Computed values

We ran r2SCAN+rVV10 on TaCl$_{5}$ on unpassivated, bare Ru(0001) (adsorbed as the whole molecule, 0.99 per square nanometre) and found that its adsorbate net charge from Bader analysis is -0.68 e and its ΔΦ is 0.31 eV.
We ran rev-vdW-DF2 on atomic H adsorbed on Mo(110) precovered with 23.2 B per nm² (1.12 nm² cell) and found that its q$_{ads}$ (Bader) is -0.45 e, its Δφ on adsorption is -0.07 eV and its highest harmonic vibrational frequency of the adsorbate is 2369 cm⁻¹.
We ran r2SCAN+rVV10 on benzene adsorbed on dried amorphous SiO2, with strained, exposed Si and 1.4 free OH per nm² (adsorbed as the whole molecule, 0.69 per square nanometre) (remark: one small patch, and a learned potential made the glass; the surface is metastable, as it has a lower form) and found that its adsorbate net charge from Bader analysis is 0.05 e and its vacuum-level change caused by the adsorbate is -0.19 eV.